{"formula": "ScAl2B2N5", "sg": "Imm2", "xc": "LDA", "remark": "doubtful: it includes the strain energy of another functional's geometry", "E_form [eV atom⁻¹]": -1.30}
{"formula": "CaZn5P4", "sg": "P-3m1", "xc": "r²SCAN", "E_form [eV atom⁻¹]": -0.48}
{"formula": "K2RbSc3Te6", "sg": "Cm", "xc": "r²SCAN", "E_form [eV atom⁻¹]": -1.48}
{"formula": "orthorhombic Ga3BP3As", "sg": "Amm2, #38", "case": "same cell size and shape as Ga3BP3Sb", "xc": "HSE12s+SOC", "calculated VBM–CBM gap [eV]": 1.50}